First-principles data

lattice diffusion of Hf in Cu by GGA-PBEsol (remark: the same calculation in r2SCAN missed its lab check) → migration barrier of the pair of substitutional Hf and a vacancy on Cu sites 0.70 eV